Calculated properties

Compound, Space group, System, Theory, Calculated E_g [eV]
monoclinic Hg2Zn2Se3Te, Pm, on the lattice of Cd2Zn2Se3Te, r2SCAN, 0.25
monoclinic aluminum antimonate, P2/c, -, HSE06, 4.12
rhombohedral FrKBr2, R-3m, -, HSE06, 5.09
rhombohedral Cd3Be2SSe4, R3m, -, r2SCAN+rVV10+SOC, 1.24
tetragonal La2MnZnN, P4/mmm, -, HSE06, 0.00
cubic CaAgRhH6, F-43m, +1.5% uniaxial strain along [001], HSE06, 3.35
rhombohedral La2NiSi, R3m, on the lattice of La2NiGa, AM05, 0.00
cubic Fr2AgGaF6, Fm-3m, -, HSE03, 4.56